Computed values

Q: What does r²SCAN give for tetragonal ZnSr3Ba4 (P4/mmm, No. 123)?
A: The E_form is -0.1 eV atom⁻¹.

Q: What does r²SCAN give for hexagonal SnCuTb3S7 (P6_3, No. 173)?
A: The energy separation ΔE to the next valence band is 0.00 eV.